Compound	Symmetry	System	Functional	Result	experiment
Ni2PtVSi4	#6	-	PET-OMat-S (machine-learned potential)	minimum optical phonon frequency ω_min at the Γ point (imaginary modes negative) 72.88 cm⁻¹	-
tetragonal strontium carbide	#139	+3% uniaxial strain along [001], other dimensions held	GGA-PBE	minimum optical phonon frequency ω_min at the Γ point (imaginary modes negative) 173.8 cm⁻¹	-
ThOS (thorium oxysulfide)	#129	-	GGA-PBEsol	minimum optical phonon frequency ω_min at the Γ point (imaginary modes negative) 94.57 cm⁻¹	-
BiTaK2O6	#123	-	DFT-LDA	minimum optical phonon frequency ω_min at the Γ point (imaginary modes negative) -73.54 cm⁻¹	-
Pd2CaAs2	#139	+3% biaxial strain in the (001) plane, other dimensions held	SevenNet-l3i5 (machine-learned potential)	minimum optical phonon frequency ω_min at the Γ point (imaginary modes negative) -36.40 cm⁻¹	-
PtNi3Ge4	Pm	-	PET-OMat-S (machine-learned potential)	minimum optical phonon frequency ω_min at the Γ point (imaginary modes negative) 78.89 cm⁻¹	-
BaSrNb4O12 (SBN50)	#10	-	MACE-MPA-0+D3(BJ) (machine-learned potential)	minimum optical phonon frequency ω_min at the Γ point (imaginary modes negative) -96.66 cm⁻¹	-
TiMoAl2	Amm2	-	SevenNet-l3i5 (machine-learned potential)	minimum optical phonon frequency ω_min at the Γ point (imaginary modes negative) -54.64 cm⁻¹	-
ZnMgO2	#156	-1% biaxial strain in the (10-10) plane	GGA-PBEsol	minimum optical phonon frequency ω_min at the Γ point (imaginary modes negative) 77.30 cm⁻¹; average electronic part of the relative permittivity 4.128; zero-frequency electronic refractive index (directional average) 2.032	-
Fe2CrHf	#123	-1.2% uniaxial strain along [001]	PET-MAD-S 1.6 (machine-learned potential)	minimum optical phonon frequency ω_min at the Γ point (imaginary modes negative) 92.01 cm⁻¹	-
Ga7InSb8	#156	-	PET-MAD-S 1.6+D3(BJ) (machine-learned potential)	minimum optical phonon frequency ω_min at the Γ point (imaginary modes negative) 21.73 cm⁻¹	-
rorisite (CaFCl)	-	-	GGA-PBEsol	minimum optical phonon frequency ω_min at the Γ point (imaginary modes negative) 140.6 cm⁻¹; average electronic part of the relative permittivity 3.150; zero-frequency electronic refractive index (directional average) 1.775; refractive index difference ne − no -0.031	refractive index = 1.635 (rorisite, at 589 nm, along c)
TiNbSr2O6	#123	-	MACE-MPA-0 (machine-learned potential)	minimum optical phonon frequency ω_min at the Γ point (imaginary modes negative) 72.70 cm⁻¹	-
Ga3AlAs4	Amm2	at 8 GPa	PET-OMat-S (machine-learned potential)	minimum optical phonon frequency ω_min at the Γ point (imaginary modes negative) 39.28 cm⁻¹	-
WTiO5	#9	-	PET-MAD-S 1.6 (machine-learned potential)	minimum optical phonon frequency ω_min at the Γ point (imaginary modes negative) 91.91 cm⁻¹	-
HgK2F4	#139	-	DFT-LDA	minimum optical phonon frequency ω_min at the Γ point (imaginary modes negative) -87.13 cm⁻¹	-